Simulation summary

At the r2SCAN meta-GGA level, a Zn atom (bonded to 5 O; 3.68 Å from the defect) at an O vacancy holding one H (charge +1; as H on metal; the missing O was bonded to 3 In and 1 Zn; nearest metals In at 2.1 Å, In at 2.3 Å, In at 2.4 Å, Zn at 2.4 Å and Zn at 3.0 Å) in non-crystalline InGaZnO₄ (remark: not checked against measurements; a learned potential made the glass; without the cell's charged background, about 0.2 eV higher per unit of positive charge; with the core hole its sign may differ) shows an initial-state contribution to the Zn 1s binding energy shift from the average over Zn atoms in the defect-free film of 0.38 eV and an initial-state Zn 1s core-level shift (CLS) from the same atom's binding energy in the pristine structure of 0.22 eV.